DFT results

Sb6SeTe8 (space group Cm) / r2SCAN+D3(BJ) / lattice constant a 7.365 angstrom / b 12.76 angstrom / unit-cell edge length c 10.55 angstrom
Zn2SeTe (space group R3m) / DFT (PBE) / lattice constant a 4.220 angstrom / unit-cell edge length c 20.65 angstrom / density 5.277 g/cm³ / mean distance to the closest neighbouring atom 2.534 angstrom / shortest interatomic distance d_min 2.480 angstrom